Ge5Si7C4 [Pm], at 10 GPa by revTPSS → density of states within about 0.4 eV of the Fermi level 0.108 states/eV per atom
TaSiC2 [P-4m2], on the lattice of TiSiC2 by HSE06 → calculated band gap 0.00 eV